First-principles data

Formula, Case, Functional, Remark, Result
In0.375Ga0.625P/Ge on Ge(110), -, HSE06 with spin–orbit coupling, -, VBO (In0.375Ga0.625P − Ge) -0.976 eV; calculated Eg(In0.375Ga0.625P) 1.941 eV; calculated Eg(Ge) 0.716 eV
cubic YPt3(100)/tetragonal CaHCl(001) interface, -, r2SCAN+rVV10, this method failed a lab check: work of separation, work of separation W_sep 0.61 J m-2
I-42m Cu2HgGeS4(103) on Cm ScAl3N4(010) [wurtzite (11-20)], -, r2SCAN+rVV10 with HSE06 band edges, -, VBO (Cu2HgGeS4 − ScAl3N4) 1.55 eV; CBO (Cu2HgGeS4 − ScAl3N4) -2.40 eV
TaS2/α-In2Se3 monolayer (octahedral In down), -, r2SCAN+rVV10 with HSE06 band edges, "this method failed a lab check: a barrier's change between two contacts, against spectra", Schottky barrier height for electrons 0.656 eV; Schottky barrier height for holes 0.882 eV
ZrSiTe/ZrS2 monolayer, -, r2SCAN+rVV10, -, unrelaxed separation energy per unit area 0.260 J m-2; interface distance d 3.436 Å; contact work function 4.902 eV; change in E_vac after adding the 2D layer 0.433 eV
Cu3Au(111)/TaSi2(0001) stack, -, r2SCAN+rVV10, -, work of separation W_sep 3.31 J m-2; W_adh (upper limit 2 × metal surface energy) 3.26 J m-2; equilibrium contact angle 0 degrees; interface spacing 1.98 Å
"KTaO3/CaZrO3 heterojunction, coherently strained to (001)-oriented SrTiO3", -, a dielectric-dependent hybrid with spin–orbit coupling, this method failed a lab check: barrier for electrons, CBO (CaZrO3 − KTaO3) 2.279 eV
"crystalline V3AlN4/a-HfO2 interface, with 4.5 O/nm² at the interface", -, r2SCAN with HSE06 band edges, a learned potential made the glass; doubtful, Schottky barrier height for holes 2.729 eV
MoNi4/diamond(001) metal-semiconductor junction, -, r2SCAN with HSE06 band edges, this method failed its lab check, Schottky barrier height for electrons 4.40 eV; Schottky barrier height for holes 0.90 eV
Bi(0001) on Zr-ended CaZrO3(010) (orthorhombic perovskite structure), -, r2SCAN+rVV10 with HSE06 band edges, -, Schottky barrier height for electrons 2.93 eV
As in place of Ge at the interface of NiGe(001) on Ge(001), 1.03×10¹⁴ per cm², DFT (r2SCAN), the contact is strongly strained; an idealized interface; this method failed its lab check, "relative energy when substituting for Ge in the bulk-like region of Ge (main interface site = 0) 1.01 eV; ΔE (substituting for Ge in Ge atomic layer 7, with respect to the main interfacial site) 0.79 eV; energy change on moving the impurity from the main interface site to a substitutional site in the third atomic layer of Ge 0.32 eV; solute energy relative to the main interface site (Ge site, second atomic layer on the Ge side) 0.13 eV; ΔE vs. main interface site (Ge site, atomic layer 1 of Ge) 0.00 eV; substitutional impurity energy on the germanium site in the bulk region of NiGe, referenced to the principal interface site 0.51 eV"
orthorhombic NiSi(001)/trigonal Cs2PtC2(10-10) interface, -, r2SCAN+rVV10, this method failed a lab check: work of separation, work of separation W_sep 0.60 J m-2
interstitial O at the NiSi(001)/Si(001) interface, areal density 1.12 × 10¹⁴ cm⁻², hybrid DFT (HSE06), another sort of site lies lower; an idealized interface; the same calculation in r2SCAN failed its lab check, ΔSBH for electrons (doped − undoped) 0.00 eV
TaPd2/β-Ga2O3(001) metal-semiconductor junction, -, DFT (r2SCAN), -, interfacial energy 0.89 J m-2
cubic FeCo(110) contact to cubic BAs(110), -, r2SCAN+rVV10 with HSE06 band edges, this method failed a lab check: a barrier's change between two metals on one substrate, Schottky barrier height for electrons 1.22 eV; Schottky barrier height for holes 0.53 eV
B2 YAg(110)/tetragonal WO3(001) interface, -, r2SCAN+rVV10, this method failed a lab check: work of separation, work of separation W_sep 3.04 J m-2
P63/mmc InGaO3(0001) on I4/mmm Bi2O2Se(112), -, r2SCAN+rVV10 with HSE06 band edges, -, VBO (InGaO3 − Bi2O2Se) -1.96 eV
HfSi on BP(001), -, DFT (r2SCAN), -, interfacial energy 1.47 J m-2
Na(110)/YF3(001) stack, -, r2SCAN+rVV10, -, interface spacing 1.74 Å
a-SiO2/largely crystalline HfO2 stack with a dipole layer of 75% Na/25% Li oxide, -, DFT (r2SCAN), a learned potential made the glass, Vth shift -1.454 V; increase in stack thickness 1.380 Å; E_form per cation w.r.t. crystalline oxide -1.105 eV
tetragonal MoSi2(001) contact to orthorhombic Si2CN4(100), -, r2SCAN+rVV10 with HSE06 band edges, this method failed a lab check: a barrier's change between two metals on one substrate, Schottky barrier height for electrons 2.98 eV; Schottky barrier height for holes 2.79 eV
Sn(100)/YF3(111) stack, -, r2SCAN+rVV10 with HSE06 band edges, -, Schottky barrier height for electrons 4.25 eV
amorphous Nb0.7Er0.3O2.2 on 4H-SiC, -, dielectric-dependent PBE0, a learned potential made the glass; 4f levels left out, calculated electronic band gap of the insulating layer 5.183 eV
tetragonal Hf3Si2(110) contact to cubic AlAs(110), -, r2SCAN+rVV10 with HSE06 band edges, this method failed a lab check: a barrier's change between two metals on one substrate, Schottky barrier height for electrons 0.73 eV; Schottky barrier height for holes 1.25 eV